First-principles data

Task: estimate the DD-PBE0 on HSE06 geometries result for Mg on Ga's site next to Mn on Ga's site in wurtzite GaN (P63mc) (charge 0, spin 3/2, about Cs symmetry, nucleus: Ga with 4 N at 1.93 to 2.01 Å, 3.18 Å from the atom with the most spin).
Answer: ⁶⁹Ga nuclear quadrupole coupling eQV_zz/h 18.7 MHz and spin density integrated over the atom's Voronoi cell 0.005 electrons

Q: What does PBEsol on HSE06 geometries give for a pair made of C incorporated on the O sublattice and Be incorporated on the Ga sublattice in beta-gallium(III) oxide (charge 0, spin 1/2, on the Ga site with 4 O at a mean 1.84 Å and the O site with 3 Ga at a mean 1.87 Å, about C1 symmetry, nucleus: Ga with 4 O at 1.92 to 2.19 Å and 1 C at 1.99 Å, 1.99 Å from the atom with the most spin) (remark: this charge is never the stable one)?
A: The ⁶⁹Ga nuclear quadrupole coupling eQV_zz/h is -42.4 MHz and the spin density integrated over the atom's Voronoi cell is 0.007 electrons.